r2SCAN+rVV10 shifted to the HSE06 gap gives tetragonal BiSr2H (space group P4/nmm) a refractive index n (λ → ∞) of 2.89, an ε∞ of 8.34, a refractive index at 589 nm of 3.52, an optical birefringence (λ → ∞) of 0.027, a birefringence at a wavelength of 589 nm of 0.019 and a direct absorption edge (α = 1 μm⁻¹) of 1.70 eV. r2SCAN shifted to the HSE06 gap predicts that monoclinic Al4CaSi2O11 (space group Cc) has a refractive index n (λ → ∞) of 1.74, an ε∞ of 3.02, a refractive index at 589 nm of 1.75, an optical birefringence (λ → ∞) of 0.022, a birefringence at a wavelength of 589 nm of 0.022 and a νd of 81. r2SCAN+rVV10 shifted to the HSE06 gap gives orthorhombic AlKSb4 (space group Pnma) a refractive index n (λ → ∞) of 3.43, an ε∞ of 11.7, a refractive index at 589 nm of 4.25, an optical birefringence (λ → ∞) of 0.338, a birefringence at a wavelength of 589 nm of 0.581 and a direct absorption edge (α = 1 μm⁻¹) of 0.82 eV. r2SCAN shifted to the HSE06 gap predicts that tetragonal Ag6Se2S (space group P42/mnm) has a refractive index n (λ → ∞) of 3.08, an ε∞ of 9.49, a refractive index at 589 nm of 3.56, an optical birefringence (λ → ∞) of 0.762, a birefringence at a wavelength of 589 nm of 0.263 and a direct absorption edge (α = 1 μm⁻¹) of 1.31 eV. r2SCAN shifted to the HSE06 gap predicts that orthorhombic Ga4CaO7 (space group Pmn21) has a refractive index n (λ → ∞) of 1.72, an ε∞ of 2.95, a refractive index at 589 nm of 1.75, an optical birefringence (λ → ∞) of 0.019, a birefringence at a wavelength of 589 nm of 0.019 and a νd of 37. r2SCAN+rVV10 shifted to the HSE06 gap gives monoclinic C14H16N6O2 (space group Cc) a refractive index n (λ → ∞) of 1.78, an ε∞ of 3.15, a refractive index at 589 nm of 1.84, an optical birefringence (λ → ∞) of 0.175, a birefringence at a wavelength of 589 nm of 0.231 and a νd of 14. r2SCAN shifted to the HSE06 gap predicts that monoclinic NpPb2Ag2O6 (space group C2/m) has a refractive index n (λ → ∞) of 2.07, an ε∞ of 4.30, a refractive index at 589 nm of 2.15, an optical birefringence (λ → ∞) of 0.111, a birefringence at a wavelength of 589 nm of 0.135 and a νd of 18. r2SCAN+rVV10 shifted to the HSE06 gap gives rhombohedral Li2NaAsBr6 (space group R3) a refractive index n (λ → ∞) of 2.14, an ε∞ of 4.57, a refractive index at 589 nm of 2.26, an optical birefringence (λ → ∞) of 0.011, a birefringence at a wavelength of 589 nm of 0.016 and a νd of 12. r2SCAN shifted to the HSE06 gap gives ZnScRhO4 (space group Imma) a refractive index n (λ → ∞) of 2.20, an ε∞ of 4.85, a refractive index at 589 nm of 2.28, an optical birefringence (λ → ∞) of 0.070, a birefringence at a wavelength of 589 nm of 0.088 and a direct absorption edge (α = 1 μm⁻¹) of 3.47 eV. r2SCAN+rVV10 shifted to the HSE06 gap gives monoclinic C15H18O7 (space group P21) a refractive index n (λ → ∞) of 1.63, an ε∞ of 2.64, a refractive index at 589 nm of 1.65, an optical birefringence (λ → ∞) of 0.089, a birefringence at a wavelength of 589 nm of 0.101 and a νd of 41. r2SCAN+U shifted to the HSE06 gap gives monoclinic SnCo5Li4O12 (space group C2/m) a refractive index n (λ → ∞) of 2.28, an ε∞ of 5.18, a refractive index at 589 nm of 2.43, an optical birefringence (λ → ∞) of 0.311, a birefringence at a wavelength of 589 nm of 0.395 and a νd of 8.1. r2SCAN+rVV10 shifted to the HSE06 gap gives monoclinic HfBr2Cl6 (space group C2/c) a refractive index n (λ → ∞) of 1.96, an ε∞ of 3.83, a refractive index at 589 nm of 2.03, an optical birefringence (λ → ∞) of 0.363, a birefringence at a wavelength of 589 nm of 0.430 and a νd of 18.